First-principles data

At the MACE-MPA-0 (machine-learned potential) level, trigonal Mo₃Si₅C₈ [P3m1, No. 156] shows a G_Hill of 95.20 GPa, a Hill-averaged Young's modulus of 241.4 GPa, a C11 of 312.2 GPa, a C12 of 85.89 GPa, a C13 of 107.8 GPa and a C33 of 335.3 GPa.
At the MEAM (force field) level, Mn5Fe [Amm2] shows a G_Hill of 36.54 GPa, a Hill-averaged Young's modulus of 100.9 GPa, a VRH Poisson's ratio of 0.381, a polycrystalline P-wave velocity of 5.055 km s⁻¹, a S-wave velocity of the polycrystalline material of 2.219 km s⁻¹ and a Debye characteristic temperature from elastic data of 322.9 K.